Crystal & System & Functional & Remark & Net spin on the atom (in its Voronoi cell) [electrons] \\
\hline
Si & substitutional B paired with substitutional N, charge -1, spin 1/2, about C3v symmetry, nucleus: Si with 4 Si at 2.35 to 2.36 Å, 3.42 Å from the atom with the most spin, mean of 3 alike & DD-PBE0 on HSE06 geometries & sensitive to the k-mesh & 0.029 \\